Computed values

Calculations on a freestanding 0.64-nm-diameter nanowire oriented along the [21̄1̄0] direction of rhenium (P6₃/mmc) (6 atoms per repeat) with DFT (r2SCAN) yield an average change in bond distances from the unrelaxed bulk cut to the optimized geometry of -2.7 % and a greatest width of the nanowire between atomic centres of 4.8 Å.
Calculations on a free-standing 1.01 nm diameter [0001] nanowire of NbSi2 (P6222) (36 atoms per repeat, as Nb12Si24) with DFT (r2SCAN) (remark: partly reconstructed from the ideal cut; magnetic here, unlike the bulk, perhaps spuriously) yield an average change in bond distances from the unrelaxed bulk cut to the optimized geometry of -0.4 % and a greatest width of the nanowire between atomic centres of 9.3 Å.